Task: estimate the DFT-r2SCAN result for H at an interstitial site in low-density amorphous InGaZnO₄, ρ = 5.53 g cm⁻³ (q = +1, hydroxyl site: O coordinated by Ga (1.92 Å), Zn (1.96 Å), Zn (2.39 Å), next O 2.29 Å away from H) (remark: a learned potential made the glass; this method's wavenumbers just missed their lab check).
Answer: harmonic wavenumber of the O–H stretching mode 3604 cm^-1, bond length d(O-H) 0.974 Å and net atomic charge of H from Bader analysis 0.60 e